Computed values

reaction Al(hfac)Cl2* → AlCl2* + hfac* on Al/Cu-terminated θ-CuAl2(101), hfac: hexafluoroacetylacetonate | harmonic transition-state theory on r2SCAN+rVV10//rev-vdW-DF2 (remark: the same calculation in rev-vdW-DF2 missed its lab check on barriers; the surface itself rearranges; DFT didn't follow the whole path) | log₁₀ of the forward rate constant kf (s⁻¹) at 200 °C: 2.8 | log₁₀ of the forward rate constant kf (s⁻¹) at 300 °C: 4.6 | log₁₀ of the forward rate constant kf (s⁻¹) at 400 °C: 5.9 | log₁₀(k_−1/s⁻¹), reverse step, per site with θ = 1 for each reacting adsorbate, T = 300 °C: 6.5
SiCl4* on Si-terminated tetragonal MoSi2(112) with Mo* preadsorbed at 19.4 nm⁻², simulation cell of 1.24 nm² in the surface plane | rev-vdW-DF2 (remark: an adsorbed state may be short-lived; it may split as it lands) | d(Cl_ads–Mo_surf), shortest: 2.50 Å | largest Cl-Si bond length inside the adsorbate: 2.14 Å
cluster of 3 Mn atoms on freestanding single-layer MoS2 with one S vacancy per 16 top-layer S sites, lowest-energy flat-lying configuration | r2SCAN+rVV10 (remark: the flat form isn't level) | closest Mn···Mn contact within the cluster: 2.46 Å | shortest interatomic distance to S in the surface: 2.39 Å | net Bader charge of the cluster: 1.51 e | cluster-projected net spin moment, Hirshfeld scheme: 3.3 μ_B | adhesion energy from a single-point free-cluster reference at the supported geometry (positive if bound): 5.62 eV
polar orthorhombic (Pca21) ZrO2 with Sc on 6.25% of the cation sites and V on 6.25% of the cation sites, stress-free, one quasi-random Zr28Sc2V2O64 cell | r2SCAN+rVV10 | mean polar shift of the anions from ideal fluorite positions: 0.224 Å
a free-standing (111) film of 10 cation layers cut from polar orthorhombic (Pca21) Hf0.5Zr0.5O2, polar axis c, Hf and Zr in alternate planes, with 1 × (OH⁻ added on the positive face and H⁺ added on the negative face) per 45 Å² cell | r2SCAN+rVV10 (remark: not checked against measurements) | deviation of the cation interplanar spacing d_7,8 from its bulk value (planes indexed from the surface with positive polarization charge): 0.0 % | deviation of the cation interplanar spacing d_8,9 from its bulk value (planes indexed from the surface with positive polarization charge): 0.1 % | deviation of the cation interplanar spacing d_9,10 from its bulk value (planes indexed from the surface with positive polarization charge): -0.4 %
C penetration into Ti(0001), 1.9 carbon atoms nm⁻², surface to subsurface (depth ≤ 2.15 Å), most stable site in each region | RPBE on rescaled rev-vdW-DF2 geometries (remark: the same calculation in rev-vdW-DF2 missed its lab check; magnetic, but relaxed without spin) | overall electronic energy barrier (w/o ZPVE): 0.21 eV
bare (001)-oriented monoclinic ZrO2 surface, ordered monolayer of the thiol C18H38S (R-SH → RS* + H*, R = octadecyl, H* on a surface anion), Γ = 3.73 molecules nm⁻², 1/cell | optB88-vdW on rev-vdW-DF2 geometries (remark: not checked against measurements; the surface may rebuild to a lower form) | reaction energy per molecule relative to the uncoated surface and gas-phase molecules (negative = favorable): -3.56 eV
Mo(CH2CHCH2)Cp(CO)2 adsorbed on Mo(110) precovered with 11.4 O per nm², simulation cell of 1.75 nm² in the surface plane | RPBE//rev-vdW-DF2 (remark: the same calculation in rev-vdW-DF2 missed its lab check on clean surfaces; the layer rearranges into a higher form than its reference, and a lower one may exist; it may split as it lands; the layer has a lower arrangement that the search missed) | change in adsorption energy relative to the clean surface (positive = weaker binding): 4.18 eV